Computed values

DFT-HSE06 predicts that Ga on Si's site next to Sc on Si's site in 4H-SiC (space group P63mc) (4H polytype, charge -1, spin 1/2, on the hexagonal site of Si and the quasi-cubic site of Si, about Cs symmetry, nucleus: C with 3 Si at 1.82 to 1.85 Å and 1 Sc at 2.10 Å, 3.59 Å from the atom with the most spin, mean of 2 alike) has an A_iso(¹³C) of 2.18 MHz, a ¹³C anisotropic hyperfine parameter b (A∥ = a + 2b) of 2.81 MHz, an integrated spin magnetization in the atom's Voronoi volume of 0.025 electrons and a p-orbital spin population in the atom's PAW sphere of 0.015 electrons.